First-principles data

Calculations on an ordered monolayer of the amine C18H39N (R-NH2 → RNH2*, R = octadecyl) on anatase-type TiO2 with a clean exposed (101) plane (2.58 molecules/nm², 1 per cell) with rev-vdW-DF2 (remark: this kind of calculation missed its lab check) yield a monolayer thickness (from the uncoated surface's top atom to the molecules', not counting H) of 11.7 Å.
Calculations on an ordered monolayer of the thiol C12H23F3S (R-SH → RS* + ½ H2, R = 12,12,12-trifluorododecyl) on Co(0001) (clean surface) (4.76 molecules/nm², 1 per cell) with rev-vdW-DF2 (remark: this kind of calculation missed its lab check) yield a monolayer thickness (from the uncoated surface's top atom to the molecules', not counting H) of 15.9 Å.
Calculations on an ordered monolayer of the thiol C12H23F3S (R-SH → RS* + H*, R = 12,12,12-trifluorododecyl, H* on a surface anion) on bare monoclinic HfO2(001) (3.79 molecules per nm², 1 per cell) with rev-vdW-DF2 (remark: this kind of calculation missed its lab check) yield a monolayer thickness (from the uncoated surface's top atom to the molecules', not counting H) of 12.3 Å.
Calculations on an ordered monolayer of the alkyne C6H10 (R-C≡CH → RCC* + ½ H2, R = butyl) on Cu(111) (clean surface) (3.64 molecules/nm², 1 per cell) with rev-vdW-DF2 (remark: this kind of calculation missed its lab check) yield a monolayer thickness (from the uncoated surface's top atom to the molecules', not counting H) of 4.9 Å.